DFT results

(010) ordered Hf<sub>0.5</sub>Zr<sub>0.5</sub>O<sub>2</sub> surface [#7], 5.0 Å slab by SCAN -> theoretical electronic band gap 3.87 eV